DFT results

crystal; symmetry; system; functional; remark; result
In₄AlN₅; Cm, #8; -1.5% biaxial strain in the (001) plane, other dimensions held; GFN1-xTB (tight binding); -; "strain energy 4.262 meV atom⁻¹; average in-plane normal stress (+ tensile, − compressive) -2.920 GPa"
Ti6MoFe; I4/mmm; +1.5% uniaxial strain along [001]; PET-OMat-S (machine-learned potential); -; "strain energy 1.464 meV atom⁻¹; uniaxial stress (tension positive) 1.960 GPa"
Ta₇Cu₆; R-3m, #166; +0.5% biaxial strain in the (0001) plane; ADP (force field); -; "strain energy 0.647 meV atom⁻¹; average in-plane normal stress (+ tensile, − compressive) 1.332 GPa"
MnFe₃; Pmma, #51; +4.5% uniaxial strain along [100], other dimensions held; PET-OMat-S (machine-learned potential); -; "strain energy 19.29 meV atom⁻¹; uniaxial stress (tension positive) 11.82 GPa"
FeCu₂; Fmmm, #69; +0.75% biaxial strain in the (001) plane; EAM (force field); not the ground state; "strain energy 0.360 meV atom⁻¹; average in-plane normal stress (+ tensile, − compressive) 0.597 GPa"
Ga₃Al₅P₇As; R3m, #160; +1.5% biaxial strain in the (0001) plane, other dimensions held; MACE-MPA-0 (machine-learned potential); -; "strain energy 6.238 meV atom⁻¹; average in-plane normal stress (+ tensile, − compressive) 3.066 GPa"
CdZn₄O₅; I4/mmm, #139; -1% biaxial strain in the (001) plane; r²SCAN; -; "strain energy 1.597 meV atom⁻¹; average in-plane normal stress (+ tensile, − compressive) -2.504 GPa"
AgCuO₂; P2₁/c, #14; +5.4% shear strain between [100] and [010]; vdW-DF3-opt1; -; "strain energy 4.599 meV atom⁻¹; shearing stress (τ) 2.315 GPa"